DFT-r2SCAN run on cubic Co7Fe9 in #221 finished: electrons per atom (filled shells, Fe 3d) = 6.7, band centre from the Fermi level (filled shells, Fe 3d) = -3.23 eV, electrons per atom (filled shells, Co 3d) = 7.8, band centre from the Fermi level (filled shells, Co 3d) = -2.86 eV
DFT-r2SCAN run on rhombohedral CuMg in #166 finished: electrons per atom (filled shells, Cu 3d) = 9.8, band centre from the Fermi level (filled shells, Cu 3d) = -3.10 eV